DFT results

| Compound | Space group | Case | Functional | Remark | Result |
|---|---|---|---|---|---|
| monoclinic SbO(PO4) | C2/c, no. 15 | - | the study of doping limits (r2SCAN+rVV10, against HSE06's band edges) | - | p-type dopability limit above the valence band edge 1.08 eV; CBM energy minus n-type Fermi-level pinning energy -0.74 eV |
| Hf6N2Po | P21212 | - | r²SCAN | - | volume 19 Å^3/atom |
| (10-1)-oriented monoclinic La4GaTe3 surface | P2/c, no. 13 | - | RPBE | - | RPBE molecular adsorption energy of N2 -1.32 eV |
| orthorhombic ordered In0.5Ga0.5N | Pmc2_1, no. 26 | - | r²SCAN | - | E_f -0.3 eV atom⁻¹ |
| orthorhombic La2ZrS5 | Pnma, no. 62 | neutral S vacancy (VS), S-rich | r2SCAN+rVV10 | - | defect formation enthalpy ΔHf 3.5 eV |
| tetragonal Ti3WGe4Sb4 | P4mm, no. 99 | - | r²SCAN | - | modulus of rigidity 86 GPa; Young's modulus 208 GPa |
| monoclinic Li2MgSnSe4 | Pc, no. 7 | - | r2SCAN+rVV10 | - | E_f -1.1 eV atom⁻¹ |
| triclinic SrW2O7 | P-1, no. 2 | - | r²SCAN | - | calculated Eg 3.0 eV |
| monoclinic IrSbP | P2_1, no. 4 | - | r2SCAN+rVV10 | - | E_f -0.6 eV atom⁻¹ |
| orthorhombic CaBiMgO2(AsO4) | Pnma, no. 62 | - | r²SCAN | - | total magnetic moment per atom 0.0 μB/atom |
| monoclinic Ca4Al2Sb2Se3 | C2/m, no. 12 | - | HSE | - | calculated Eg 1.1 eV |
| CuHg2BS4 | I-4 | - | the study of doping limits (r2SCAN, against HSE06's band edges) | - | CBM energy minus n-type Fermi-level pinning energy 0.46 eV; p-type dopability limit above the valence band edge 0.12 eV |
| monoclinic Ti5Si3Te | P2_1/c, no. 14 | - | r²SCAN | - | B0 127 GPa |
| cubic PaVSiO7 | P2_13, no. 198 | - | HSE | - | calculated minimum vertical gap between the valence and conduction bands 4.63 eV |
| triclinic Ti2TaNb2O7(PO4)3 | P1, no. 1 | - | r²SCAN | - | modulus of rigidity 80 GPa; Young's modulus 196 GPa |
| RbBa2PCl2 | P63/mmc | - | r2SCAN+rVV10 | - | E_f -2.1 eV atom⁻¹ |
| (12-1)-oriented monoclinic Cs12(HF)(SH)6(SeH)4Te surface | Pm, no. 6 | - | r2SCAN+rVV10 | perhaps lowered by a distortion | surface energy 0.3 J/m² |
| K3AlTe3 | P21/c | - | r2SCAN+rVV10 | - | crystallographic density Dx 3.26 g/cm^3; energy relative to competing phases -55 meV atom⁻¹; cohesion energy 3.12 eV atom⁻¹ |
| Ti2CuZnSi2 | Pmn21 | (120) surface, slab: large | learned potential, on a structure that it relaxed and DFT didn't | - | ΔE_H* (MLFF energy and relaxation, not DFT-relaxed) -0.17 eV |
| NaAcCrTcO6 | Cm | ion: O, by: vacancy, directions: 1 | HSE06 (on a learned potential's structures, which DFT didn't relax again where its forces were small, with any size correction from that potential's own relaxations, and in HSE06's lattice) | here with no correction for the supercell's size | Em(V_O) along the lowest-barrier path (HSE06) 1.19 eV |
| cubic Ba8BiZn4W3O24 | Pm-3m, no. 221 | neutral O vacancy (VO), O-rich | r²SCAN | - | defect formation enthalpy ΔHf -0.2 eV |
| trigonal NiZrTe2 | P3m1, no. 156 | - | r²SCAN | - | B0 82 GPa |
| hexagonal KNb8P4Se8 | P-6m2, no. 187 | - | r2SCAN+rVV10 | - | volume 23 Å^3/atom |
| trigonal BiAl(BO3)2 | P-31c, no. 163 | - | G0W0 from r2SCAN (with r2SCAN's spin-orbit coupling added) | - | calculated min. direct gap (G0W0, incl. SOC) 5.47 eV; calculated energy difference between the lowest direct and fundamental quasiparticle gaps (G₀W₀ including spin–orbit coupling) 0.16 eV |